Simulation summary

With LAK on r2SCAN geometries, we obtain for a Ga atom (neighbours O at 1.83, 1.85 and 1.87 Å; H at 1.55 Å; nearest metal Ga at 3.08 Å; 1.55 Å from the defect) at an O vacancy holding one H (charge -1; as H on metal; the missing O was bonded to 3 Ga and 1 Zn; nearest metals Ga at 1.6 Å, Ga at 1.7 Å, Ga at 2.3 Å, Zn at 2.6 Å and Ga at 3.4 Å) in amorphous Ga-Zn oxide (Ga:Zn = 5:1) (remark: such values missed their lab check; a learned potential made the glass; metals trap two of the electrons) a ⁷¹Ga quadrupolar coupling constant C_Q of -22.1 MHz and a quadrupole asymmetry parameter η of 0.41.